[DFT (r2SCAN)] Al₁₂AgSc₄ [Im3̄m, cubic]: interband ε2 (0.5 eV) = 87, interband ε2 (0.75 eV) = 48, interband ε2 (1 eV) = 41, interband ε2 (1.25 eV) = 34, interband ε2 (1.5 eV) = 36, interband ε2 (2 eV) = 31
[DFT (r2SCAN)] PtY₆Se₅ [C2/m, monoclinic]: interband ε2 (3 eV) = 3.3, interband ε2 (5 eV) = 7.3
[DFT (r2SCAN)] AgGa2Al6 [C2/c]: interband ε2 (3 eV) = 10, interband ε2 (5 eV) = 1.9
[DFT (r2SCAN)] LaSrSi₃ [Cmcm, orthorhombic]: interband ε2 (3 eV) = 16, interband ε2 (5 eV) = 7.3
[DFT (r2SCAN)] Zr2Bi [C2/m]: interband ε2 (0.5 eV) = 30, interband ε2 (0.75 eV) = 22, interband ε2 (1 eV) = 22, interband ε2 (1.25 eV) = 25, interband ε2 (1.5 eV) = 27, interband ε2 (2 eV) = 23
[DFT (r2SCAN)] NpNiSi3 [I4mm]: interband ε2 (3 eV) = 20, interband ε2 (5 eV) = 12
[DFT (r2SCAN)] Mo₃WV₃ [P2₁/m, monoclinic]: interband ε2 (3 eV) = 22, interband ε2 (5 eV) = 17
[DFT (r2SCAN)] Pt₈Y₃La [P3m1, trigonal]: interband ε2 (3 eV) = 16, interband ε2 (5 eV) = 7.2
[DFT (r2SCAN)] CuRhMg [Imma, orthorhombic]: interband ε2 (0.5 eV) = 68, interband ε2 (0.75 eV) = 48, interband ε2 (1 eV) = 36, interband ε2 (1.25 eV) = 24, interband ε2 (1.5 eV) = 24, interband ε2 (2 eV) = 17
[DFT (r2SCAN)] SrNiIn5 [P4/mmm]: interband ε2 (0.5 eV) = 57, interband ε2 (0.75 eV) = 48, interband ε2 (1 eV) = 54, interband ε2 (1.25 eV) = 46, interband ε2 (1.5 eV) = 33, interband ε2 (2 eV) = 26
[DFT (r2SCAN)] PbPdY [P6̄2m, hexagonal]: interband ε2 (0.5 eV) = 21, interband ε2 (0.75 eV) = 24, interband ε2 (1 eV) = 45, interband ε2 (1.25 eV) = 27, interband ε2 (1.5 eV) = 23, interband ε2 (2 eV) = 19
[DFT (r2SCAN)] Ti2Rh5Au [Pbam]: interband ε2 (0.5 eV) = 53, interband ε2 (0.75 eV) = 46, interband ε2 (1 eV) = 38, interband ε2 (1.25 eV) = 36, interband ε2 (1.5 eV) = 41, interband ε2 (2 eV) = 41
[DFT (r2SCAN)] Co₆UGe₆ [P6/mmm, hexagonal]: interband ε2 (0.5 eV) = 44, interband ε2 (0.75 eV) = 35, interband ε2 (1 eV) = 34, interband ε2 (1.25 eV) = 28, interband ε2 (1.5 eV) = 25, interband ε2 (2 eV) = 17
[DFT (r2SCAN)] NbFeP [Pnma]: interband ε2 (0.5 eV) = 34, interband ε2 (0.75 eV) = 26, interband ε2 (1 eV) = 36, interband ε2 (1.25 eV) = 40, interband ε2 (1.5 eV) = 40, interband ε2 (2 eV) = 31
[DFT (r2SCAN)] InZnPtSc [F4̄3m, cubic]: interband ε2 (0.5 eV) = 2.0, interband ε2 (0.75 eV) = 4.9, interband ε2 (1 eV) = 25, interband ε2 (1.25 eV) = 59, interband ε2 (1.5 eV) = 42, interband ε2 (2 eV) = 14
[DFT (r2SCAN)] Mg6IrPt2 [P-3m1]: interband ε2 (0.5 eV) = 54, interband ε2 (0.75 eV) = 45, interband ε2 (1 eV) = 51, interband ε2 (1.25 eV) = 34, interband ε2 (1.5 eV) = 21, interband ε2 (2 eV) = 17
[r2SCAN+rVV10] Sr₄AsP₂ [I4̄2d, tetragonal]: interband ε2 (3 eV) = 10, interband ε2 (5 eV) = 8.1
[r2SCAN+rVV10] Bi₂PdRhBa [P2₁/m, monoclinic]: interband ε2 (0.5 eV) = 51, interband ε2 (0.75 eV) = 40, interband ε2 (1 eV) = 31, interband ε2 (1.25 eV) = 23, interband ε2 (1.5 eV) = 15, interband ε2 (2 eV) = 7.9
[DFT (r2SCAN)] SrEuAg2S2F2 [P4mm]: interband ε2 (0.5 eV) = 1.6, interband ε2 (0.75 eV) = 1.0, interband ε2 (1 eV) = 1.5, interband ε2 (1.25 eV) = 1.1, interband ε2 (1.5 eV) = 0.63, interband ε2 (2 eV) = 0.62
[DFT (r2SCAN)] ZnIrMgSc [F4̄3m, cubic]: interband ε2 (3 eV) = 16, interband ε2 (5 eV) = 11
[DFT (r2SCAN)] Zn₁₆IrSc₂ [R3m, rhombohedral]: interband ε2 (0.5 eV) = 118, interband ε2 (0.75 eV) = 75, interband ε2 (1 eV) = 51, interband ε2 (1.25 eV) = 36, interband ε2 (1.5 eV) = 24, interband ε2 (2 eV) = 21
[DFT (r2SCAN)] AlMnSc₂ [P4/mmm, tetragonal]: interband ε2 (0.5 eV) = 43, interband ε2 (0.75 eV) = 31, interband ε2 (1 eV) = 31, interband ε2 (1.25 eV) = 21, interband ε2 (1.5 eV) = 16, interband ε2 (2 eV) = 15
[DFT (r2SCAN)] Ga₃Ag₂Mg₂ [C2/m, monoclinic]: interband ε2 (3 eV) = 13, interband ε2 (5 eV) = 2.5
[DFT (r2SCAN)] antiperovskite SnYb₃O [Pm3̄m, cubic]: interband ε2 (3 eV) = 11, interband ε2 (5 eV) = 7.6
[DFT (r2SCAN)] Al₈Ni₄Sc [I4/mmm, tetragonal]: interband ε2 (0.5 eV) = 66, interband ε2 (0.75 eV) = 48, interband ε2 (1 eV) = 40, interband ε2 (1.25 eV) = 32, interband ε2 (1.5 eV) = 23, interband ε2 (2 eV) = 17
[DFT (r2SCAN)] Y₃P₂Se [I4/mmm, tetragonal]: interband ε2 (0.5 eV) = 2.3, interband ε2 (0.75 eV) = 1.7, interband ε2 (1 eV) = 0.64, interband ε2 (1.25 eV) = 0.46, interband ε2 (1.5 eV) = 0.62, interband ε2 (2 eV) = 3.6
[DFT (r2SCAN)] CoV₃Ti₂ [R3̄m, rhombohedral]: interband ε2 (3 eV) = 20, interband ε2 (5 eV) = 8.9
[DFT (r2SCAN)] AgPd₃Sr₂As₄ [P4̄m2, tetragonal]: interband ε2 (0.5 eV) = 53, interband ε2 (0.75 eV) = 45, interband ε2 (1 eV) = 43, interband ε2 (1.25 eV) = 27, interband ε2 (1.5 eV) = 16, interband ε2 (2 eV) = 7.1
[DFT (r2SCAN)] Sc4PtCu2Zn [R-3m]: interband ε2 (0.5 eV) = 90, interband ε2 (0.75 eV) = 44, interband ε2 (1 eV) = 23, interband ε2 (1.25 eV) = 15, interband ε2 (1.5 eV) = 12, interband ε2 (2 eV) = 8.6
[r2SCAN+rVV10] GaZr₂Te [Cmcm, orthorhombic]: interband ε2 (0.5 eV) = 18, interband ε2 (0.75 eV) = 21, interband ε2 (1 eV) = 22, interband ε2 (1.25 eV) = 24, interband ε2 (1.5 eV) = 20, interband ε2 (2 eV) = 13
[DFT (r2SCAN)] Ga₄Ir₃RhSr₂ [P4̄m2, tetragonal]: interband ε2 (3 eV) = 11, interband ε2 (5 eV) = 5.0
[DFT (r2SCAN)] GaZn₂AgSe₄ [Pm, monoclinic]: interband ε2 (3 eV) = 3.4, interband ε2 (5 eV) = 8.5